Computed values

WC gives IrSn4 in #125 a density of states within about 0.2 eV of the Fermi level of 0.341 states/eV per atom.
HSE predicts that the (10-10) facet of Li2NbF6 in #162 (slab thickness = 12.8 Å) has a density of states within about 0.2 eV of the Fermi level of 0.560 states/eV per atom.
r²SCAN gives the (101) facet of La4YSn3 in #140 (slab thickness = 11.1 Å) a density of states within about 0.2 eV of the Fermi level of 1.005 states/eV per atom.
HSE gives the (010) facet of IrGaAl4 in #141 (slab thickness = 6.3 Å) a density of states within about 0.2 eV of the Fermi level of 0.393 states/eV per atom.
r²SCAN predicts that BaScIrO6 in P312 has a density of states within about 0.2 eV of the Fermi level of 0.516 states/eV per atom, a spin polarisation near the Fermi level of 99.97 % and a largest spin moment on one atom of 0.908 μB.
HSE gives the (100) facet of CaAg2GaS4 in #121 (slab thickness = 6.8 Å) a density of states within about 0.2 eV of the Fermi level of 0.411 states/eV per atom.
r²SCAN predicts that the (110) facet of Nb2W2Mo in #42 (slab thickness = 9.1 Å) has a density of states within about 0.2 eV of the Fermi level of 0.783 states/eV per atom.
HSE predicts that the (110) facet of Ru2Co2CuAl5 in #123 (slab thickness = 8.4 Å) (remark: doubtful) has a density of states within about 0.2 eV of the Fermi level of 0.363 states/eV per atom.